Task: estimate the optB88-vdW result for trigonal hafnium ditelluride (HfTe$_{2}$) (P-3m1).
Answer: density of states within about 0.2 eV of the Fermi level 0.289 states/eV per atom and mean Fermi velocity 4.994 10⁵ m/s

Q: What does PBE give for the monoclinic GaAl$_{3}$(100) surface (P2$_{1}$/m) (13.3 Å film)?
A: The density of states within about 0.2 eV of the Fermi level is 0.416 states/eV per atom.

Q: What does vdW-DF2 give for the D1a MoNi$_{4}$(110) surface (8.1 Å film)?
A: The work function is 4.45 eV.

Task: estimate the PBE+D3(BJ) result for monoclinic W$_{3}$MoS$_{6}$Se$_{2}$ (Cm).
Answer: lattice constant a 11.03 Å, lattice constant b 6.376 Å, lattice constant c 7.155 Å, density 7.684 g/cm³, mean distance to the nearest neighbour 2.424 Å and β of the conventional cell 121.0 °

Q: What does PBEsol give for Bi substituting for Se (BiSe) in defect chalcopyrite mercury gallium selenide (5% Bi) (remark: doubtful: the moment doesn't fit the electron count, so bands are partly filled on this k-mesh)?
A: The net spin moment of the cell is 0.879 μB and the largest spin moment on one atom is 0.133 μB.

Task: estimate the PBE0@PBE result for the (100) surface plane of tetragonal lithium orthothiophosphate (Li$_{3}$PS$_{4}$) (I-42m) (11.1 Å film).
Answer: calculated smallest direct gap 4.241 eV

Task: estimate the SevenNet-0 (machine-learned potential) result for a neutral Pd antisite on the Cu site (PdCu) (site 2 of 2) in tetragonal PdCu$_{3}$ (P4/mmm) (under -2% of biaxial strain in the (001) plane, 32-atom cell, Pd-rich).
Answer: formation energy 0.15 eV

Task: estimate the EAM (force field) result for the (001) surface of Al2Cu (P2/m) (13.2 Å film).
Answer: surface energy 1.26 J/m2

Task: estimate the PBE result for the trigonal SnSiGe$_{2}$(11-20) surface (P3m1) (8.2 Å film, hydrogen-capped).
Answer: electron affinity 3.48 eV

Q: What does PBEsol give for the (001) surface plane of tetragonal iridium dioxide (IrO$_{2}$) (P4$_{2}$/mnm) (7.9 Å film)?
A: The mean distance to the nearest neighbour is 1.925 Å, the distance between the film's outermost nuclei is 6.344 Å and the shortest distance between two atoms is 1.891 Å.

Q: What does PBE give for a neutral Ca vacancy (VCa) in zircon-type calcium chromate (36-atom cell)?
A: The mean outward shift of the defect site's first shell of neighbours is 0.058 Å and the largest shift of a host atom is 0.084 Å.

Task: estimate the r2SCAN result for Cu6AlBi (P-6m2).
Answer: density of states within about 0.4 eV of the Fermi level 0.303 states/eV per atom

Task: estimate the PBEsol result for the (001) surface plane of lautite (CuAsS) (8.2 Å film).
Answer: density of states within about 0.2 eV of the Fermi level 0.529 states/eV per atom

Task: estimate the r²SCAN+rVV10 result for a 2D sheet of orthorhombic Ti$_{2}$N$_{2}$ClBr (Pmm2) (3 layers) (remark: doubtful).
Answer: electron affinity 5.58 eV

Q: What does HSE06@PBE give for the wurtzite silicon carbide(10-10) surface (13.4 Å film, hydrogen-capped)?
A: The calculated smallest direct gap is 3.935 eV.
Experiment gives bulk SiC (3C, F-43m) a smallest direct gap of 5.8 eV (X5v-X1c critical point transition, assigned with band calculation, reflectivity).

Q: What does HSE06@PBE give for the rock-salt lithium iodide(110) surface (4.3 Å film)?
A: The ionization potential is 6.74 eV.
When LiI (Fm-3m) is measured, the ionisation energy is 7.3 eV (photoemission threshold).